{"compound": "Ta(110) slab with a single Co-for-Ta substitution at 4.6 Å depth", "method": "rev-vdW-DF2", "remark": "a lower magnetic state may have been missed", "height of Co above the clean surface's top atoms [Å]": -4.63, "displacement of Co from the lattice site [Å]": 0.05, "distance from Co to the nearest Ta [Å]": 2.78, "Bader charge of Co [e]": -0.82, "largest displacement of a host atom [Å]": 0.13}
{"compound": "Co-substituted Al(111) (one host atom replaced in the top layer)", "method": "rev-vdW-DF2", "remark": "a lower magnetic state may have been missed", "height of Co above the clean surface's top atoms [Å]": -0.44, "displacement of Co from the lattice site [Å]": 0.44, "distance from Co to the nearest Al [Å]": 2.46, "Bader charge of Co [e]": -1.56, "largest displacement of a host atom [Å]": 0.15}